Simulation summary

a collision-limit estimate on CCSD(T)//PBE0-D3(BJ) gives the gas-phase reaction InMeF2 → InF2 + Me (remark: not checked against measurements) a log10 of an upper bound on the high-pressure rate constant in s⁻¹ at 200 °C of -11.5, a log10 of an upper bound on the high-pressure rate constant in s⁻¹ at 300 °C of -6.3 and a log10 of an upper bound on the high-pressure rate constant in s⁻¹ at 400 °C of -2.7.

r2SCAN with half a core hole predicts that an O atom (of a hydroxyl; neighbours Ga at 1.93 Å (which has 4 O), Ga at 2.05 Å (5 O), In at 2.57 Å (5 O); H at 0.982 Å; 0.98 Å from the defect) at interstitial H (charge +1; as a hydroxyl; nearest metals Ga at 2.3 Å, Ga at 2.5 Å, In at 3.2 Å, Ga at 3.4 Å and In at 3.5 Å) in a-InGaZnO4 obtained at a quenching rate of 270 K ps⁻¹ (1 eV broadening, energy scale calibrated to ZnO's measured peak) (remark: not checked against measurements; a learned potential made the glass; includes a lasting rearrangement of the glass) has a maximum cross section σ_max of the sole O K-edge absorption peak of 2.02 Mb.

r2SCAN+rVV10//rev-vdW-DF2 predicts that CHOH_ads → COH_ads + H_ads on silicon-terminated TaSi2(10-12) (remark: the same calculation in rev-vdW-DF2 missed its lab check; the surface itself rearranges) has a barrier height from the adsorbed reactant to the transition state of 0.81 eV.

DD-RSH-CAM gives Na(i) in tetragonal ZrO2 (remark: a lower state may be missing; this method missed its lab check) a transition level ε(0/+) measured from the VBM of 6.10 eV and a transition level ε(0/+) measured down from the CBM of 0.56 eV.

rev-vdW-DF2 gives IrH(PF3)* → IrH* + PF3* on Ir(111) (remark: this method puts whole depositions too far uphill) a reaction energy for separately adsorbed reactants and products of 0.03 eV.

LAK on r2SCAN geometries gives an O atom (bonded to 3 In and 1 Ga; 2.55 Å from the defect) at interstitial H (charge -1; as a hydroxyl; nearest metals Ga at 2.4 Å, In at 2.6 Å, In at 2.7 Å, In at 2.8 Å and In at 3.2 Å) in amorphous oxide with a metal composition of In:Ga:Zn = 4:1:1 (remark: such values missed their lab check; a learned potential made the glass; metals trap two of the electrons, and in HSE06 such forms are almost never as stable as charge +1; includes a lasting rearrangement of the glass) an electric quadrupole coupling constant C_Q of the O-17 nucleus of 2.24 MHz.

ωB97M(2)//PBE0-D3(BJ) predicts that the gas-phase reaction MoI → Mo + I has a bond strength as the dissociation enthalpy at T = 298 K of 257.8 kJ/mol.

transition-state theory on RPBE//r2SCAN+rVV10 gives the reaction GeH2(g) + Cl* → GeH2Cl* (insertion in a surface bond) at a surface Si atom on Cl-covered Si(110) (1.25 nm² cell) (remark: not checked against measurements; includes the strain of a crowded layer) a log10 of the reaction rate per free site in s⁻¹ from the gas at 1 Torr and 400 °C of -7.0, a log10 of the reaction rate per free site in s⁻¹ from the gas at 1 Torr and 600 °C of -5.1, a log10 of the reaction rate per free site in s⁻¹ from the gas at 1 Torr and 800 °C of -3.8 and a log10 of the reaction rate per free site in s⁻¹ from the gas at 1 Torr and 1000 °C of -3.0.